Calculated properties

[PBEsol] EuZnSi in P63/mmc: PBEsol Eg of the non-f bands at the Hubbard-I valence = 0.0 eV
[PBEsol] barium europium aluminum oxide BaEuAl4O8 in P-31m, trigonal: PBEsol Eg of the non-f bands at the Hubbard-I valence = 4.2 eV
[PBEsol] YbP2O4Cl in Imma, orthorhombic: PBEsol Eg of the non-f bands at the Hubbard-I valence = 2.6 eV
[PBEsol] thulium silver telluride TmAgTe2 in P3m1, trigonal: PBEsol Eg of the non-f bands at the Hubbard-I valence = 0.9 eV
[PBEsol] cerium boride CeB12 in Fm-3m, cubic: PBEsol Eg of the non-f bands at the Hubbard-I valence = 0.0 eV
[PBEsol] RbSmTe2 in R-3m: PBEsol Eg of the non-f bands at the Hubbard-I valence = 1.1 eV